Crystal  Space group  System  Method  Volume [Å³/atom]
ordered Ga0.25Al0.75N  Pm, monoclinic  under biaxial strain of +2% in the (010) plane  DFT-r2SCAN  11.0